- 180° DW on (112̄0) in wurtzite-type BN, the armchair inversion boundary, at +4% biaxial strain across the polar axis: r2SCAN+rVV10 (remark: this method missed its lab check) expansion across the wall 4 pm
- gaseous CClI, name: chloroiodomethylene: ωB97M-V//ωB97X-D3(BJ) ground-state spin multiplicity 1